When Ti9Zn3C2N in P-3m1 is calculated with SG4 (remark: doubtful: it includes the strain energy of another functional's geometry), the formation energy is -0.7 eV/atom.

We ran HSE on monoclinic AsCs2P2 in No. 12 and found that its formation energy is -0.5 eV/atom.